Simulation summary

We ran GGA-PBEsol on WTaGeSi3 in Amm2 and found that its phonon-limited resistivity at 300 K is 13 μΩ cm.
We ran GGA-PBEsol on Y3Si2 in P4/mbm and found that its phonon-limited resistivity at 300 K is 85 μΩ cm.
When RhCu2Al in P4/mmm is calculated with GGA-PBEsol, the phonon-limited resistivity at 300 K is 10 μΩ cm.
When Ti4CuGaN2 in P-6m2 is calculated with GGA-PBEsol, the phonon-limited resistivity at 300 K is 50 μΩ cm.
We ran GGA-PBEsol on BaRu2BP in I4mm and found that its phonon-limited resistivity at 300 K is 20 μΩ cm.
When WIr2 in Cmcm is calculated with GGA-PBEsol, the phonon-limited resistivity at 300 K is 21 μΩ cm.
We ran r²SCAN on SrMg3La2 in P4/mmm and found that its phonon-limited resistivity at 300 K is 73 μΩ cm.
We ran GGA-PBEsol on infinite-layer SrCuO2 in P4/mmm (uniaxially strained by +1.2% along [110]) and found that its phonon-limited resistivity at 300 K is 11 μΩ cm.